Computed values

Calculations on monoclinic K2PbI4 (No. 12) with AM05 yield a ΔEf of -1.33 eV per atom.
Calculations on Mg2CuI6 (C2/m) with HSE (remark: doubtful: it includes the strain energy of another functional's geometry) yield a ΔEf of -0.87 eV per atom.